Task: estimate the RPBE + a Boltzmann size-effect model result for L21 ScCu$_{2}$In (averaged over orientations, single crystal with fully diffuse surfaces) (remark: not checked against measurements; its bulk resistivity comes from a calculation that missed its lab check).
Answer: thin-film resistivity at 295 K and 5 nm thickness 29.5 micro-ohm cm, thin-film resistivity at 295 K and 10 nm thickness 22.6 micro-ohm cm, thin-film resistivity at 295 K and 20 nm thickness 19.0 micro-ohm cm and thin-film resistivity at 295 K and 50 nm thickness 16.9 micro-ohm cm

Task: estimate the DFT (r2SCAN) result for boron at the coincidence boundary joining the (110) planes of molybdenum and body-centred cubic tantalum (one solute atom per 0.63 nm², matched at 9:8 surface cells, rotated by 19.5°, Ta strained by 1.1% and 1.1%) (remark: not checked against measurements; an idealized interface, with no sites tried inside the Ta; an atom of the conductor has entered the other material).
Answer: interstitial-solute segregation energy to the Mo fracture surface from bulk molybdenum (negative for favorable segregation) -2.61 eV

Q: What does r2SCAN+SOC give for cubic CaAu$_{5}$ in F-43m (r2SCAN structure)?
A: The ρλ at constant λ is 19.9 ×10⁻¹⁶ Ω m².

Task: estimate the transition-state theory on rev-vdW-DF2//r2SCAN+rVV10 result for the reaction O-H* + HfCl4 → O-HfCl3* + HCl (first ligand exchange) on GaAs(110) with Ga-OH and As-H surface groups, one on each top Ga and As atom (1.35 nm² cell) (remark: r2SCAN+rVV10 missed its lab check on barriers; the products lie above the transition state).
Answer: log10 k$_{ads}$→TS (k in s⁻¹) at 100 °C 7.5, log10 k$_{ads}$→TS (k in s⁻¹) at 200 °C 8.7, log10 k$_{ads}$→TS (k in s⁻¹) at 300 °C 9.4 and log10 k$_{ads}$→TS (k in s⁻¹) at 400 °C 9.9

Q: What does r2SCAN+rVV10 give for the removal of one surface atom as H2O(g) on hydroxylated rutile SnO2(110), with 4.7 terminal OH and 4.7 bridging OH per nm², after adsorbing 3.1 HCl per nm² (1.29 nm² cell) (remark: not checked against measurements; an upper bound; sensitive to the slab's thickness)?
A: The lowest removal energy found among the sites, with any ligands supplied by the surface is 0.85 eV.

Q: What does PBE0-D3(BJ) on r2SCAN+rVV10 geometries give for one HCl molecule in hydrogenated amorphous silicon carbonitride (SiCN:H) with 39% H (modelled as Si36N22C28H54) (at one cell's lowest site, centred 2.27 Å from the nearest atom of the undisturbed glass, closest contact H to C 2.06 Å) (remark: not checked against measurements; the glass is a bond-switching model; for the intact gas, which may also react with the glass)?
A: The incorporation energy relative to the isolated gas species (negative if bound) is -0.39 eV.

Q: What does r2SCAN on HSE06 geometries give for a Cr interstitial defect adjacent to a substitutional Al atom (Cr$_{\mathrm{i}}$–Al$_{\mathrm{Si}}$) in Si (charge 0, spin 5/2, about C3v symmetry, nucleus: Si with 4 Si at 2.35 to 2.36 Å, 4.56 Å from the atom with the most spin, mean of 3 alike)?
A: The local spin population from Voronoi analysis is 0.009 electrons.

Q: What does ωB97X-D3(BJ) give for gaseous AlH3(C2H4)⁻ (doublet, anion of: (ethylene)trihydridoaluminium)?
A: The center–ligand internuclear distance R(Al–H) is 1.647 Å, the shortest center-to-ligand Al-C distance is 2.066 Å, the largest Al–C separation between centre and ligand is 2.894 Å, the smallest C2H4-Al-H angle is 100 degrees, the largest C2H4-Al-H angle is 124 degrees and the smallest angle between two Al–H bonds at the same Al atom is 110 degrees.

Task: estimate the r2SCAN ΔSCF on r2SCAN+rVV10 geometries result for a C atom (in a molecule with no bond to the surface; bonded to 2 C and N) of intact adsorbed aniline on α-cristobalite SiO$_{2}$(101) surface with 4.9 single silanol groups per nm² (coverage 0.61 per nm²) (remark: its lab check passed, but had no case like this).
Answer: C 1s XPS peak position on a binding-energy scale zeroed at the adsorbate-free surface's vacuum level and calibrated with one measured line 291.54 eV

Q: What does r2SCAN+rVV10 give for tetragonal (P42/nmc) HfO2 with Sc on 12.5% of the cation sites and F on 6.25% of the anion sites (stress-free, one quasi-random Hf28Sc4O60F4 cell) (remark: this method missed its lab check; the tetragonal cell is distorted, and is tetragonal only on average)?
A: The energy relative to the polar orthorhombic Pca2_1 phase is 51.8 meV per formula unit.

Task: estimate the r2SCAN with HSE06 band edges result for a Zn interstitial defect (Zn$_{\mathrm{i}}$) in zincblende BN (remark: a lower state may be missing; the guest may have taken a host atom's site; such peaks were too low in GaN).
Answer: E$_{em}$ (radiative e⁻ capture, initial charge +1) 0.98 eV

Q: What does rev-vdW-DF2//r2SCAN+rVV10 give for the reaction MoO2Cl2 → MoO2Cl* + Cl* at a full inhibitor layer of butylphosphonic acid (bound by BuPO3H2 → PC4H10O3* + ½ H2; 5.7 per nm²) on bare (0001) face of ruthenium (1.57 nm² cell) (remark: not checked against measurements; an inhibitor lifts off the surface, over an unknown barrier; includes a rearrangement of the surface; the inhibitors move aside, over an unknown barrier; the reference layer relaxed to a lower form; the top may be a constrained point on the way into the layer)?
A: The transition-state energy relative to the separated reactants is -0.20 eV.

Task: estimate the PBEsol on rescaled r2SCAN geometries result for a freestanding 1.15-nm-diameter nanowire oriented along the [100] direction of cubic RhSi in P2$_{1}$3 (38 atoms per repeat, as Rh19Si19) (remark: not checked against measurements).
Answer: energy per atom relative to the bulk crystal at 0 K 0.549 eV atom⁻¹ and energy relative to bulk, normalised to the nominal surface area (T = 0 K) 1.98 J/m2

Q: What does ωB97M-V//ωB97X-D3(BJ) give for the gas-phase dissociative ionization e⁻ + nPrNH2 → CH3CH2CH2NH + H⁺ + 2 e⁻ (parent molecule: propylamine)?
A: The thermochemical onset at 0 K is 17.63 eV.

Task: estimate the B2GP-PLYP-D3(BJ)//ωB97X-D3(BJ) result for gaseous SiHFI (name: fluoroiodosilyl radical) (remark: not checked against measurements).
Answer: first vertical ionization energy 8.69 eV, EA_vert 1.42 eV, adiabatic electron affinity 2.28 eV and VDE (anion) 2.89 eV

Q: What does r2SCAN+rVV10 give for gadolinium and titanium co-doped monoclinic HfO$_{2}$ (P21/c) on 12.5% and 6.25% of cation sites respectively, with 3.12% of O sites vacant for charge compensation (stress-free, one quasi-random Hf26Gd4Ti2O62 cell) (remark: not checked against measurements)?
A: The average ion-clamped dielectric constant ε$_{∞}$ is 4.59.

Task: estimate the PBE0-D3(BJ)//ωB97X-D3(BJ) result for the product complex of the gas-phase ligand exchange GeCl4 + AlH3 → GeHCl3 + AlH2Cl (singlet) (remark: not checked against measurements).
Answer: enthalpy relative to the separated reactants at 298 K -139.7 kJ mol⁻¹

Task: estimate the scalar-relativistic PBE0 result for a neutral Nb atom interacting with a second neutral Nb atom in vacuum (lowest electronic state found, relative to the separate atoms) (remark: not checked against measurements).
Answer: interaction energy ΔE$_{int}$ at 0.7 Å 821.3 eV, interaction energy ΔE$_{int}$ at 0.8 Å 502.2 eV, interaction energy ΔE$_{int}$ at 0.9 Å 303.7 eV, interaction energy ΔE$_{int}$ at 1 Å 182.0 eV, interaction energy ΔE$_{int}$ at 1.1 Å 108.7 eV and interaction energy ΔE$_{int}$ at 1.2 Å 64.14 eV

Task: estimate the binary-encounter-Bethe (BEB) theory on Hartree-Fock orbitals with an ωB97M-V threshold result for gaseous Cu(NHMe) (name: (methylamido)copper) (remark: not checked against measurements; Hartree-Fock's electronic state may differ from DFT's).
Answer: electron-impact ionisation rate coefficient for Maxwellian electrons at kT = 2 eV 5.4e-16 m³/s, electron-impact ionisation rate coefficient for Maxwellian electrons at kT = 3 eV 2.9e-15 m³/s, electron-impact ionisation rate coefficient for Maxwellian electrons at kT = 5 eV 1.4e-14 m³/s and electron-impact ionisation rate coefficient for Maxwellian electrons at kT = 10 eV 6.2e-14 m³/s

Q: What does ωB97M-V//ωB97X-D3(BJ) give for the gas-phase dissociation GaH3(py)⁺ → GaH2(py)⁺ + H (py: pyridine) (remark: not checked against measurements)?
A: The 0 K dissociation energy is 0.07 eV.

Q: What does DFT (r2SCAN) give for polar orthorhombic (Pca21) Hf$_{0.5}$Zr$_{0.5}$O$_{2}$ with C on 12.5% of the cation sites (stress-free, one quasi-random Hf14Zr14C4O64 cell, single domain, axis 1 the long one and 3 along the polarization as counted from fluorite) (remark: not checked against measurements; uncertain, as one strain is very soft)?
A: The piezo coefficient d31 is -0.4 pm/V, the piezo coefficient d32 is -3.9 pm/V, the piezo coefficient d15 is -2.6 pm/V and the piezo coefficient d24 is 7.5 pm/V.

Q: What does DFT (r2SCAN) give for Zn-Hf co-doped wurtzite GaN with 4.17% Zn and 4.17% Hf on the cation sites (stress-free, one quasi-random Ga44Zn2Hf2N48 cell) (remark: the same calculation in r2SCAN+rVV10 missed its lab check)?
A: The high-frequency dielectric constant perpendicular to the c axis is 5.49 and the out-of-plane optical dielectric constant (parallel to c) is 5.68.

Task: estimate the DFT (r2SCAN) result for a free-standing (111) nanofilm (thickness 1.1 nm) of cubic Rh in Fm-3m (5 atomic layers, with 8 O atoms/nm² adsorbed in an ordered layer on the top face) (remark: magnetic here, unlike the bulk, perhaps spuriously; functionals differ widely on its moments).
Answer: largest atomic moment, m$_{max}$ 0.30 Bohr magnetons, algebraically smallest magnetic moment on any atom (largest moment defined as positive) -0.08 Bohr magnetons and net magnetic moment per 11-atom cell (sum of atomic moments) 0.50 Bohr magnetons

Q: What does binary-encounter-Bethe (BEB) theory on Hartree-Fock orbitals with an ωB97M-V threshold give for gaseous TiCl3(NMe2) (name: trichloro(dimethylamido)titanium) (remark: not checked against measurements; Hartree-Fock's electronic state may differ from DFT's)?
A: The maximum of the total ionization cross section σ$_{ion}$(E) for electron collisions is 19.1 Å² and the incident electron energy at maximum ionization cross section is 76 eV.

Task: estimate the DFT (r2SCAN) result for interstitial F in wurtzite GaN in P63mc (net spin 1 μB at charge 0 and 0 μB at charge -1) (remark: one charge is never the lowest (negative U); this method missed its lab check).
Answer: (−/0) acceptor level above the valence band 0.16 eV and (−/0) acceptor level below the conduction band 2.20 eV

Q: What does LAK ΔSCF on r2SCAN geometries give for an In atom (with a share of the trapped electrons; neighbours O at 2.14, 2.18 and 2.22 Å; nearest metal In at 3.05 Å; 4.12 Å from the defect) at interstitial H (charge -1; as a hydroxyl; nearest metals Ga at 2.4 Å, Ga at 2.5 Å, Zn at 2.5 Å, Zn at 2.7 Å and In at 2.9 Å) in a-InGaZnO$_{4}$ at a low density of 5.53 g/cm³ (remark: not checked against measurements; a learned potential made the glass; metals trap two of the electrons, and in HSE06 such forms are almost never as stable as charge +1; includes a lasting rearrangement of the glass; without the cell's charged background, about 0.2 eV higher per unit of positive charge)?
A: The In 3d core-level shift (CLS) from the mean In binding energy in the pristine film is -0.18 eV.

Task: estimate the scalar-relativistic MP2 result for an isolated pair of neutral Zr and Xe atoms (lowest electronic state found, spin-unrestricted) (remark: unlike r2SCAN's).
Answer: net number of unpaired electrons at 0.6 Å 2, net number of unpaired electrons at 1 Å 0.00, net number of unpaired electrons at 1.1 Å 0.00, net number of unpaired electrons at 1.3 Å 0.00, net number of unpaired electrons at 1.4 Å 2 and net number of unpaired electrons at 1.5 Å 2

Task: estimate the ωB97M-V/C-PCM//B3LYP-D4 with no outer waters result for the binding of HF to [WO$_{2}$F$_{4}$]²⁻ in water to give [WOF$_{5}$(OH)]²⁻ (remark: not checked against measurements, and ωB97M-V/SMD's mean absolute error on binding constants is 8.1 log units).
Answer: common logarithm of the reaction equilibrium constant at 25 °C -6.0

Task: estimate the LAK on r2SCAN geometries result for an In atom (bonded to 5 O; to 4 O without the defect; 3.71 Å from the defect) at an O vacancy holding one H (charge -1; as H on metal; the missing O was bonded to 2 In and 1 Ga; nearest metals In at 1.4 Å, In at 1.9 Å, Ga at 2.2 Å, In at 3.4 Å and In at 3.4 Å) in amorphous In-Ga oxide (In:Ga = 2:1) (remark: such values missed their lab check, which had only other elements; a learned potential made the glass; metals trap two of the electrons, and in HSE06 such forms are almost never as stable as charge +1).
Answer: QCC C_Q for In-115 223 MHz

Q: What does one-shot HSE06 on r2SCAN+rVV10 orbitals and geometries give for a free-standing (110) film of 5 cation layers cut from polar orthorhombic (Pmn21) HfO2 (indexed on a 3.4 × 5.1 × 3.8 Å cell, at -1.5% biaxial strain, bare) (remark: not checked against measurements; the k-mesh can miss a band edge)?
A: The electron affinity from the bulk CBM, averaged over both surfaces is 2.45 eV.

Task: estimate the hybrid DFT (HSE06) result for substitutional vanadium at the Zr site in free-standing monolayer 1T-ZrS$_{2}$ (remark: such sites, shapes and spins missed their lab check).
Answer: total spin magnetisation (q = -2) 3 Bohr magnetons, nearest-neighbor V–S distance in charge state -2 2.57 Å and V Bader charge, charge state -2 1.35 e

Q: What does binary-encounter-Bethe (BEB) theory on Hartree-Fock orbitals with an ωB97M-V threshold give for gaseous Ru(allyl)2(cod) (name: bis(allyl)(1,5-cyclooctadiene)ruthenium) (remark: not checked against measurements; Hartree-Fock's electronic state may differ from DFT's)?
A: The electron-impact ionisation rate coefficient for Maxwellian electrons at kT = 2 eV is 1.5e-15 m³/s, the electron-impact ionisation rate coefficient for Maxwellian electrons at kT = 3 eV is 1e-14 m³/s, the electron-impact ionisation rate coefficient for Maxwellian electrons at kT = 5 eV is 5.8e-14 m³/s and the electron-impact ionisation rate coefficient for Maxwellian electrons at kT = 10 eV is 2.8e-13 m³/s.